Computed values

hydroxylated α-cristobalite SiO₂(101) (single silanols, 4.9 OH/nm²), band of the antisymmetric N-C stretch of CH3 bonded to N (the highest in wavenumber of 3 such; one mode per cell) at the reacting site after the step Hf-O-H* + SiH(NMe2)3 → Hf-O-SiH(NMe2)2* + HNMe2 (earlier: HfCl4 binds at O-H and loses Cl as HCl, then H2O replaces the grafted group's Cl with OH, releasing HCl (three times)), 1.6 nm² per periodic cell
functional: r2SCAN+rVV10
remark: such values missed their lab check in r2SCAN+rVV10; the product may have lower forms
harmonic wavenumber: 1204 cm-1
harmonic wavenumber with D in place of H: 1197 cm-1